Calculated properties

CdZnTe2 [P3m1], -1.5% biaxial strain in the (0001) plane; bond-order (force field); energy difference ΔE with respect to the unstrained lattice: 2.558 meV per atom; avg. in-plane stress (+ = tension): -1.004 GPa
TaNb4N5 [Cm, #8], uniaxial [001] strain of -1%; PET-MAD-S 1.6 (machine-learned potential); energy difference ΔE with respect to the unstrained lattice: 1.693 meV per atom; σ_uniaxial (tensile > 0): -5.201 GPa